* Co substituting for Al at the Σ3 (112)[1-10] symmetric tilt grain boundary in CsCl-type RuAl, substituting for Al 1.4 Å from the boundary plane, one solute atom per 0.87 nm²: r²SCAN (remark: not checked against measurements; the host has moments that may be an artifact) ΔE<sub>seg</sub> from a substitutional site in bulk RuAl (negative = attractive) -0.15 eV
* amorphous InGaZnO<sub>4</sub> with a low mass density of 5.24 g cm⁻³, O atom (bonded to 2 In, 1 Ga and 1 Zn; 3.97 Å from the defect) at an O vacancy (charge 0; the missing O was bonded to 2 Ga and 2 Zn; nearest metals Ga at 1.5 Å, Ga at 1.6 Å, Zn at 2.5 Å, Zn at 3.3 Å and Zn at 3.6 Å): LAK on r²SCAN geometries (remark: such values missed their lab check; a learned potential made the glass) ¹⁷O quadrupole coupling constant (C_Q) 2.73 MHz
* loss of one H atom from adsorbed CH<sub>3</sub>C(O)CHCHCHCH to the Ir(211) surface, leaving CH<sub>2</sub>C(O)CHCHCHCH* and H*: r²SCAN+rVV10//rev-vdW-DF2 (remark: not checked against measurements) reaction energy for separately adsorbed reactants and products -0.83 eV
* Al(CH<sub>3</sub>)<sub>2</sub>Cl<sub>2</sub>(ads) on CoAl(110) with Al/Co termination: optB88-vdW//rev-vdW-DF2 (remark: the same calculation in rev-vdW-DF2 missed its lab check; a bond is so stretched that an adsorbate may be little more than its pieces; a pose with a barely broken bond is lower; some starts fell apart, so it may be short-lived) E<sub>form</sub> using solid Al and CH<sub>4</sub>, HCl and H<sub>2</sub> gases as references -3.24 eV
* amorphous 1:1:2 indium-gallium-zinc oxide, O atom (neighbours Ga at 1.91 Å (which has 5 O), Zn at 2.08 Å (4 O), Zn at 2.09 Å (4 O), In at 2.21 Å (6 O); 2.25 Å from the defect) at an O vacancy (charge +2; the missing O was bonded to 1 In, 1 Ga and 2 Zn; nearest metals Zn at 1.7 Å, In at 2.3 Å, Ga at 2.5 Å, Zn at 3.1 Å and Zn at 3.3 Å), 1 eV line broadening, absolute energy scale set by the measured peak of ZnO: r²SCAN with a full core hole (remark: such values missed their lab check; a learned potential made the glass; includes a lasting rearrangement of the glass) O K-edge XANES onset energy at σ = 0.25 Mb 532.05 eV, center of gravity of the O K-edge absorption from 528 to 548 eV 538.53 eV, energy position of peak 1 of 3 in the O K-edge X-ray absorption near-edge structure 533.6 eV, energy of the 2nd of 3 maxima in the oxygen K-edge X-ray absorption spectrum 536.4 eV, oxygen K-edge NEXAFS peak position (3rd peak out of 3) 543.0 eV
* gas-phase reaction CuCp(NMe3) → CuCp + NMe3: ωB97M(2)//PBE0-D3(BJ) (remark: this method missed its lab check) ΔH<sub>diss</sub>(298 K) of the bond 173.2 kJ/mol
* pristine α-Al<sub>2</sub>O<sub>3</sub>(0001), surface Al atom (bonded to 3 O, and to Cl of the adsorbate; 0.3 Å above the adsorbate-free surface's top heavy atom) beside intact adsorbed MoOCl4, adsorbed at a surface density of 0.73 × 10¹⁴ per cm²: HSE06 ΔSCF on r²SCAN+rVV10 geometries (remark: its lab check passed, but had no case like this; partly dissociated, with a bond stretched by over 18%; its calibration, in a metal, may not carry over; a bond of the surface opens) BE(Al 2p3/2) relative to E<sub>vac</sub> of the surface prior to adsorption (single-line experimental calibration) 78.72 eV
* O-deficient, N-doped tetragonal ZrO<sub>2</sub> (P42/nmc) with 6.25% N on anion sites and 3.12% compensating vacancies on O sites, variable-cell relaxation to zero stress, Zr<sub>32</sub>O<sub>58</sub>N<sub>4</sub> supercell: r²SCAN (remark: not checked against measurements) shortest axis of the pseudocubic unit cell 5.093 angstrom, intermediate axis length of the pseudocubic unit cell 5.105 angstrom, largest of the three pseudocubic cell lengths 5.184 angstrom